## Si5GeSn4 [R3m], at 1 GPa
HSE06 results
remark: doubtful
computed band gap: 0.28 eV